DFT results

Q: What does SevenNet-l3i5 (machine-learned potential) give for IrAlO4 (I4_1md, #109)?
A: The lowest zone-centre optic mode frequency (negative when imaginary) is 151.8 cm-1.

Q: What does HISS give for BiSb3 (R-3m, #166)?
A: The lowest zone-centre optic mode frequency (negative when imaginary) is 41.53 cm-1.

Q: What does MACE-MPA-0 (machine-learned potential) give for LaWO4 (Cmmm, #65) (fixed ScWO4 cell) (remark: doubtful: it relaxed to a cell whose proportions differ from the given one's by over 8%)?
A: The lowest zone-centre optic mode frequency (negative when imaginary) is -224.4 cm-1.

Q: What does DFT-r2SCAN give for CsNa2Bi (Pmmn, #59) (at p = 6 GPa) (remark: doubtful: the result may have an error that comes from the set-up or the analysis)?
A: The lowest zone-centre optic mode frequency (negative when imaginary) is 82.56 cm-1.

Q: What does DFT-r2SCAN give for Ba2SrLa3Ca6 (I4mm) (+1.5% biaxial strain in the (110) plane)?
A: The lowest zone-centre optic mode frequency (negative when imaginary) is 42.73 cm-1.

Q: What does optB88-vdW give for BaSb2O4 (R-3m, #166)?
A: The lowest zone-centre optic mode frequency (negative when imaginary) is 62.33 cm-1.

Task: estimate the DFT-PBEsol result for In2Al3PAs4 (I-4m2, #119) (at p = 2 GPa).
Answer: lowest zone-centre optic mode frequency (negative when imaginary) 44.99 cm-1

Q: What does HSE06+D3(BJ) give for Sn3SeS5 (R3, #146) (-2.25% [11-20] uniaxial strain, lateral dimensions fixed)?
A: The lowest zone-centre optic mode frequency (negative when imaginary) is 72.03 cm-1.

Q: What does DFT-PBEsol give for Ba2InAl3 (Cm)?
A: The lowest zone-centre optic mode frequency (negative when imaginary) is 69.83 cm-1.

Q: What does MACE-MPA-0 (machine-learned potential) give for MgRh3B (Amm2, #38)?
A: The lowest zone-centre optic mode frequency (negative when imaginary) is 86.92 cm-1.

Task: estimate the DFT-HSE06 result for Ti2TaAl5 (Pmm2, #25).
Answer: lowest zone-centre optic mode frequency (negative when imaginary) 149.6 cm-1

Task: estimate the DFT-r2SCAN result for Fe2CoSi (F-43m, #216) (fixed Fe2CoGe cell).
Answer: lowest zone-centre optic mode frequency (negative when imaginary) 233.3 cm-1